DFT results

- Ga substituting for Si near the Si3N4/Al0.25Ga0.75N interfaces on both polar faces, 4.0 Å into the amorphous Si3N4 from interface 1, the metal face, (0001), of Al0.25Ga0.75N against Si3N4, at a site bonded to 4 N: HSE06 (remark: one site in one model; a metastable level; the glass itself may hold the carrier; this method missed its lab check) 0/-1 CTL relative to the Al0.25Ga0.75N VBM 0.99 eV, EC − Et (0/-1, Al0.25Ga0.75N) 2.74 eV, thermodynamic charge-state transition energy (0/-1) measured from the valence band top of amorphous Si3N4 0.41 eV, Ec − E(0/-1), amorphous Si3N4 4.03 eV
- a Ga dangling bond (backed by three N) with Si in place of the Ga near the interface of SiO2 on the polar faces of Al0.25Ga0.75N, 0.5 Å into the Al0.25Ga0.75N from interface 1, the metal face, (0001), of Al0.25Ga0.75N against SiO2: r2SCAN (remark: one site in one model; a nearby site is lower; a lower state of another sort isn't counted; the same calculation in HSE06 missed its lab check) +2/+1 CTL relative to the Al0.25Ga0.75N VBM 1.36 eV